Calculations on HfSn on amorphous Al2O3 with r²SCAN with HSE06 band edges (remark: a learned potential made the glass; doubtful) yield a hole Schottky barrier of 4.416 eV. Calculations on PtTe₂ (0001)/AlN (0001)A with r²SCAN+rVV10 with HSE06 band edges (remark: this method failed a lab check: a barrier's change between two metals on one substrate) yield an electron Schottky barrier of 2.15 eV and a hole Schottky barrier of 3.50 eV. Calculations on AlAs (110) deposited on MgAl₂O₄ (110) with r²SCAN+rVV10 with HSE06 band edges yield a barrier height for holes going from AlAs to MgAl₂O₄ of 3.80 eV and a barrier height for electrons going from MgAl₂O₄ to AlAs of -1.49 eV. Calculations on P63/mmc Ti2GaN(0001) on F-43m SiGe(110) with r²SCAN+rVV10 (remark: this method failed a lab check: work of separation) yield an ideal work of separation (W_sep) of 3.82 J/m2. With r²SCAN+rVV10 with HSE06 band edges, we obtain for Cr (110)/MgB₇ (010) (remark: this method failed a lab check: a barrier's change between two metals on one substrate) an electron Schottky barrier of 1.12 eV and a hole Schottky barrier of 1.03 eV. Calculations on a film of Ni₃Sc on a-Al₂O₃ with DFT (r2SCAN) (remark: a learned potential made the glass) yield a work function of the metal surface exposed by separating the interface of 3.278 eV and an unrelaxed work of adhesion of 2.692 J/m2. With r²SCAN+rVV10 with HSE06 band edges, we obtain for ferroelectric orthorhombic ZrO₂ (110) deposited on cubic HfO₂ (110) a barrier height for holes going from ZrO₂ to HfO₂ of -0.47 eV and a barrier height for electrons going from HfO₂ to ZrO₂ of -0.40 eV. With r²SCAN+rVV10, we obtain for rhombohedral Ga₂O₃ (101̄1) with a ZrSi (010) overlayer (remark: this method failed a lab check: work of separation) an ideal work of separation (W_sep) of 1.66 J/m2. With r²SCAN+rVV10 with HSE06 band edges, we obtain for GdTaO₄ (001) deposited on triclinic HfZrO₄ (001) [baddeleyite (001)] (remark: 4f levels left out) a barrier height for holes going from GdTaO₄ to HfZrO₄ of -0.25 eV and a barrier height for electrons going from HfZrO₄ to GdTaO₄ of -0.02 eV. Calculations on CuTe (001)/ZnGeAs₂ (110) with r²SCAN+rVV10 with HSE06 band edges (remark: this method failed a lab check: a barrier's change between two metals on one substrate) yield an electron Schottky barrier of 0.94 eV and a hole Schottky barrier of 0.08 eV. Calculations on the Ge–Si₁₋ₓGeₓ (x = 0.34375) heterointerface, strained to Ge (110) with HSE06 + spin-orbit coupling yield a barrier height for electrons going from Ge to Si₀.₆₅₆₂₅Ge₀.₃₄₃₇₅ of -0.245 eV, a barrier height for holes going from Ge to Si₀.₆₅₆₂₅Ge₀.₃₄₃₇₅ of 0.390 eV, a calculated bandgap of Ge of 0.716 eV and a calculated bandgap of Si₀.₆₅₆₂₅Ge₀.₃₄₃₇₅ of 0.861 eV. With DFT (r2SCAN), we obtain for CoSi2 on Si(001), with segregated Pt an interface energy E_int of 0.79 J/m2. With HSE06 + spin-orbit coupling, we obtain for the AlₓGa₁₋ₓN (x = 0.125)–AlₓGa₁₋ₓN (x = 0.375) heterointerface, strained to GaN (0001) a barrier height for electrons going from Al₀.₁₂₅Ga₀.₈₇₅N to Al₀.₃₇₅Ga₀.₆₂₅N of 0.285 eV, a calculated bandgap of Al₀.₁₂₅Ga₀.₈₇₅N of 3.466 eV and a calculated bandgap of Al₀.₃₇₅Ga₀.₆₂₅N of 3.881 eV. Calculations on P63mc PbI2(0001) [4H polytype] on R-3c LaAlO3(01-12) with r²SCAN+rVV10 yield a minimum interfacial distance of 2.88 angstrom. Calculations on Ba₅Nb₄O₁₅ (0001) deposited on RuSb₂ (010) with r²SCAN+rVV10 with HSE06 band edges yield a barrier height for holes going from Ba₅Nb₄O₁₅ to RuSb₂ of -1.14 eV and a barrier height for electrons going from RuSb₂ to Ba₅Nb₄O₁₅ of 2.44 eV. With r²SCAN+rVV10, we obtain for Rh(001) on HfO2(−111) (baddeleyite structure) a metal–substrate distance of 1.55 angstrom.